olivine-type CaFeSiO4: theory against experiment

Density
- experiment: 3.564 g/cm³ (kirschsteinite, 298 K)
- experiment: 3.43 g/cm³ (kirschsteinite)
- experiment: 3.56 g/cm³ (kirschsteinite, olivine type, synthetic, from X-ray cell)
- calculated, r²SCAN+U: 3.57 g/cm³